First-principles data

SiOCH, modeled as methylated amorphous SiO2 with 2.8 Si-CH3 and 1.4 OH per nm², reaction O-H* + Ru(dmbd)(CO)3 → O-Ru(CO)3(dmbd·H)* (Ru(dmbd)(CO)3 = tricarbonyl(2,3-dimethylbutadiene)ruthenium) at a full inhibitor layer of (dimethylamino)trimethylsilane (bound by SiMe3(NMe2) + H* → SiC3H9* + C2H7N; 0.7 per nm²), cell footprint 1.45 nm² by HSE06-D3(BJ)//r2SCAN+rVV10 (remark: not checked against measurements; an unconfirmed saddle; one patch of a glass that a learned potential made; the slab may have a lower form) → TS energy relative to separated reactants 1.32 eV, activation barrier from the adsorbed state 1.97 eV, ΔETS = ETS(with inhibitor) − ETS(without inhibitor), best site on each surface 0.81 eV
fluorine interstitial in melt-quenched amorphous InGaZnO4 (270 K/ps), mean over 4 sites with 2 In + 1 Zn around the defect's anion, Fermi level at the conduction band minimum, against ½F2 by HSE06 (remark: a learned potential made the glass; not checked against measurements) → charged-state formation energy (q = -1) -3.23 eV